Computed values

* In2IrO6 (space group #136): HSE06 high-frequency relative permittivity 6.51, refraction index 2.55, n_max − n_min 0.017, reflectivity below the band gap 0.191, electronic polarizability 17.1 Å³ per formula unit